TaSiC$_{2}$ (space group Cm), phosphorus-for-carbon substitution (site 5 of 8), 1 in 24; r²SCAN; unit-cell parameter a 5.562 Å; lattice parameter b 3.222 Å; unit cell dimension c 22.34 Å; avg. dopant–NN distance (4 neighbors) 2.353 Å; change in cell volume per atom 1.760 %